Calculated properties

## monoclinic HfO2 (P21/c), In on Hf's site next to Nb on Hf's site, charge +1, spin 1/2, about C1 symmetry, nucleus: O with 2 Hf at 2.14 to 2.23 Å and 1 In at 2.21 Å, with the most spin
HSE results
isotropic ¹⁷O hyperfine coupling a: -47.1 MHz
axial ¹⁷O hyperfine coupling b (A∥ = a + 2b): -125 MHz
quadrupole coupling eQVzz/h of ¹⁷O: -14.2 MHz
field-gradient asymmetry η: 0.17
net spin on the atom (in its Voronoi cell): 0.845 electrons
net s spin on the atom (in its PAW sphere): 0.012 electrons

## alpha-Al2O3 (R-3c), interstitial Mo, charge +2, spin 1, about S6 symmetry, nucleus: O with 4 Al at 1.87 to 1.97 Å, 4.25 Å from the atom with the most spin, mean of 6 alike
r2SCAN on HSE06 geometries results
remark: in a test radical the isotropic part was over 25% off the all-electron value
isotropic ¹⁷O hyperfine coupling a: -0.57 MHz
axial ¹⁷O hyperfine coupling b (A∥ = a + 2b): -0.24 MHz